Calculated properties

## bare MgO(100) surface, O atom (bonded to 2 H, and to Mg of the surface; donating an H bond to O) of intact adsorbed H2O, coverage 0.71 per nm²
r2SCAN ΔSCF on r2SCAN+rVV10 geometries results
remark: not checked against measurements
EB(O 1s) − EB(O 1s of O bonded to 2 H in gas-phase H2O): -1.99 eV
O 1s initial-state shift vs. O bound to 2 H in H2O(g): -0.02 eV
final-state component ΔE_final of the O 1s shift from O bonded to 2 H in H2O gas: -1.97 eV

## surface reaction CHC(O)CHC(C)O* + O* ⟶ CC(O)CHC(C)O* + OH* on the Rh(211) slab
harmonic transition-state theory on r2SCAN+rVV10//rev-vdW-DF2 results
remark: the same calculation in rev-vdW-DF2 missed its lab check on barriers; the slab's lower magnetic state isn't used
200 °C forward rate constant per site at unit coverages, log10(k/s⁻¹): 0.7
300 °C forward rate constant per site at unit coverages, log10(k/s⁻¹): 2.8
400 °C forward rate constant per site at unit coverages, log10(k/s⁻¹): 4.3
log10(k_rev/s⁻¹) at 300 °C, per site at unit coverages: -4.0

## monoclinic IGZO (P2/m, No. 10), Al–Zn defect pair (AlGa–ZnGa), Ga and Zn ordered in rows, charge 0, spin 1/2, about Cs symmetry, nucleus: In with 6 O at 2.15 to 2.23 Å, 4.42 Å from the atom with the most spin, mean of 2 alike
r2SCAN on HSE06 geometries results
remark: the isotropic part lacks core polarization
¹¹⁵In isotropic hyperfine constant: -16.6 MHz
anisotropic ¹¹⁵In hyperfine interaction constant b (A∥ = a + 2b): 0.54 MHz

## bond scission of adsorbed CCHCH(O)CHC that gives CCHCHCHC* and O* on iridium (111)
r2SCAN+rVV10//rev-vdW-DF2 results
remark: not checked against measurements
ΔrE for separately adsorbed species: -0.72 eV

## breakdown of MoO(C2H4)Cl2 already adsorbed on molybdenum (110) into MoOCl2* and C2H4*
RPBE//rev-vdW-DF2 results
remark: this method puts whole depositions too far uphill
ΔrE for separately adsorbed species: -0.35 eV

## reaction Au(PH3)(g) → Au(g) + PH3(g)
PBE0-D3(BJ)//ωB97X-D3(BJ) results
remark: not checked against measurements
bond dissociation energy at 0 K: 0.92 eV

## bare (110) face of tungsten, reaction HfCl4 → HfCl3* + Cl* at a full inhibitor layer of benzaldehyde (bound by benzaldehyde → C7H5O* + ½ H2; 2.0 per nm²), 1.48 nm² cell
rev-vdW-DF2//r2SCAN+rVV10 results
remark: not checked against measurements; from a constrained structure, not a true saddle; the inhibitors move aside, over an unknown barrier
transition-state energy relative to the separated reactants: -1.18 eV
Ea from the adsorbed state: 0.05 eV
TS energy on the inhibited surface relative to that on the uninhibited surface, each at its best site: 1.44 eV

## solid Mo(C4H6F3O)4O (C4H6F3O has SMILES CC(C)([O-])C(F)(F)F), molecular crystal, space group P-1, hypothetical packing copied from the W analogue
rev-vdW-DF2 results
remark: this method missed its lab check on differences between like compounds; melting and decomposition are ignored; this method overstates metal-organics' vapor pressures, on average over tenfold; a very soft mode may overstate the entropy and pressure; this functional's sublimation energies depend on the pseudopotentials
decadic logarithm of the saturation pressure p_sat in Pa at 25 °C: -3.5
decadic logarithm of the saturation pressure p_sat in Pa at 75 °C: -0.5
decadic logarithm of the saturation pressure p_sat in Pa at 125 °C: 1.8
decadic logarithm of the saturation pressure p_sat in Pa at 175 °C: 3.5
temperature at which the vapour pressure of the solid reaches 1 Torr: 407 K